First-principles data

formula	system	method	remark	result
amorphous SiO2 with 4.1 OH per nm²	reaction O-H* + HfCl4 → O-HfCl3* + HCl at a full inhibitor layer of 1,3-diisopropylimidazol-2-ylidene (bound by IiPr + H* → C9H17N2*; 0.7 per nm²), 1.45 nm² cell, gas at 10 Pa	transition-state theory on r2SCAN+rVV10	not checked against measurements; one patch of a glass that a learned potential made; the slab has a lower form; with estimated vibrations	log10(r_net / s⁻¹) per site at 150 °C, competing reactions neglected -0.8; log10(r_net / s⁻¹) per site at 250 °C, competing reactions neglected 1.9; log10(r_net / s⁻¹) per site at 350 °C, competing reactions neglected 3.5
gaseous SiCl3OCH(CH3)2	10 Pa in 100 Pa of N2	unimolecular rate theory on ωB97M(2)//PBE0-D3(BJ)	the same calculation in ωB97M-V missed its lab check on main-group rates	decadic logarithm of the overall unimolecular decomposition rate by single-step reactions, in s⁻¹, at 100 °C -17.9; decadic logarithm of the overall unimolecular decomposition rate by single-step reactions, in s⁻¹, at 200 °C -11.2; decadic logarithm of the overall unimolecular decomposition rate by single-step reactions, in s⁻¹, at 300 °C -6.8; decadic logarithm of the overall unimolecular decomposition rate by single-step reactions, in s⁻¹, at 400 °C -3.7; temperature at which the overall one-step unimolecular dissociation rate reaches 0.01 s⁻¹ 470 °C